Computed values

Fr2RhF5 [P4/mmm], -2% biaxial strain in the (001) plane | r2SCAN | magnetic moment 0.0 μB per atom
orthorhombic iron tetraboride | SOGGA | density of states within about 0.4 eV of the Fermi level 0.349 states/eV per atom
Sr4PbTe4Se [Cm] | r2SCAN | hole mass (harmonic mean over directions) 0.330 m_e | highest zone-centre vibration of the computed cell 136.7 cm⁻¹ | energy of mixing from Sr4PbSe5 and Sr4PbTe5 in the I4/m structure 12.80 meV/atom
Rb2SeBr4 [I4/mmm] | SevenNet-l3i5 (machine-learned potential) | elastic constant C44 3.33 GPa | Poisson's ratio (Hill average) 0.262 | longitudinal speed of sound in a polycrystal 1.905 km/s | transverse speed of sound in a polycrystal 1.083 km/s | elastic Debye temperature 103.5 K
AlBN2 [P-4m2] | PBEsol | lowest optical phonon at the zone centre (negative if imaginary) 423.3 cm⁻¹ | mean lattice thermal conductivity at 300 K 113.8 W/(m K) | lattice thermal conductivity across the c axis at 300 K 121.0 W/(m K) | mean lattice thermal conductivity at 300 K with a single isotope of each element 116.5 W/(m K)
ordered Mg0.75Cd0.25S [P-43m], -1.5% uniaxial strain along [001] | HSE06 | computed band gap 3.7 eV
Sr4AsBiO [I4mm], on the lattice of Sr4SbBiO | r2SCAN+D3(BJ)-ATM | static dielectric constant 21
Ga2AlP3 [I-4m2], at 1.5 GPa | M08-HX | computed smallest direct gap 4.522 eV